First-principles data

Compound & Symmetry & Case & Theory & Calculated electronic band gap [eV] \\
\hline
AlSiP & P3m1 & -4.5% uniaxial strain along [0001], other dimensions held & GLLB-SC & 1.38 \\
TiSiO4 & I-4m2 & - & DFT-PBEsol & 2.15 \\
GaCuNi$_2$ & No. 123 & - & DFT-PBEsol & 0.00 \\
Pt$_2$NbTaS$_6$Se$_2$ & No. 8 & -3% biaxial strain parallel to (001) & HSE06+D3(BJ) & 0.00 \\